compound & symmetry & system & functional & computed largest gap near EF [eV] & computed HOMO-LUMO energy gap ΔEHL [eV] & experiment \\
\hline
AlGa3N2P2 & Amm2, orthorhombic & B_Al center, 1 in 4 & r2SCANh & 0.316 & 0.316 & - \\
Cd7MgSe6Te2 & C2, monoclinic & Cd_Te^0 center, 32-atom cell & evGW0@r2SCAN & 1.421 & 1.421 & - \\
Cs2Li2TiO4 & P-1 & neutral O vacancy (site 3 of 4), 36-atom cell & r2SCAN+D3(BJ)-ATM & 2.635 & 1.705 & - \\
PbSr4O5 & I4, tetragonal & Bi_Pb center, 1 in 4 & HSE06 & 2.406 & 0.000 & - \\
ZnSnSb2 & I-42d & Y substituting for Sn, 12.5% Y & HSE06 & 0.567 & 0.000 & undoped ZnSnSb2 (chalcopyrite, I-42d): band gap 0.4 eV (298 K) \\
CuLaSrTe3 & Cmcm, orthorhombic & Zn_Cu center, 1 in 6 & r2SCAN & 1.133 & 0.000 & - \\
Ga8TeSe5S2 & Pm, monoclinic & - & optB88-vdW & 1.034 & 1.034 & - \\
SrAsH & R3m & neutral H interstitial, 36-atom cell & HSE06 & 0.876 & 0.000 & - \\